La2ZnTiO6 [P21/c], Cl-on-O substitution (Cl_O) (site 3 of 3), 1-in-24 replacement / MS0 / net μ_spin per cell 1 Bohr magnetons / maximum site-projected spin moment 0.802 Bohr magnetons
cubic perovskite SrFeO3 [Pm-3m], K-on-Sr substitution (K_Sr), 1-in-8 replacement / HSE06 (remark: doubtful) / net μ_spin per cell 31 Bohr magnetons
ordered In0.4Ga0.6N [Imm2], Cd-on-Ga substitution (Cd_Ga) (site 2 of 2), 1-in-9 replacement / PBEsol (remark: doubtful) / net μ_spin per cell 0.184 Bohr magnetons / maximum site-projected spin moment 0.025 Bohr magnetons
NbSe2 [P63/mmc], Co-on-Nb substitution (Co_Nb) (site 2 of 2), 1-in-12 replacement / rVV10 (remark: doubtful) / net μ_spin per cell 0.561 Bohr magnetons
In4Ga4SeTe7 [Pm], Ge-on-Ga substitution (Ge_Ga) (site 2 of 4), 1-in-8 replacement / r²SCAN+D3(BJ) (remark: doubtful: the moment doesn't fit the electron count, so bands are partly filled on this k-mesh) / net μ_spin per cell 0.556 Bohr magnetons / maximum site-projected spin moment 0.092 Bohr magnetons
alpha-cristobalite BeF2, O-on-F substitution (O_F), 1-in-16 replacement / mBEEF / net μ_spin per cell 1 Bohr magnetons / maximum site-projected spin moment 0.772 Bohr magnetons
Mg3NiO4 [Cmmm], neutral Ni monovacancy (V_Ni), 32 atoms per supercell / AK13 / net μ_spin per cell 3.999 Bohr magnetons / maximum site-projected spin moment 1.317 Bohr magnetons
beta-GaS [P63/mmc], In-on-S substitution (In_S), 1-in-16 replacement / LDA (remark: doubtful) / net μ_spin per cell 0.001 Bohr magnetons / maximum site-projected spin moment 0.000 Bohr magnetons